Compound & Symmetry & Functional & N(E) within ~0.4 eV of EF [states/eV per atom] \\
\hline
IrMoW2O8 & Cmm2 & AM05 & 0.510 \\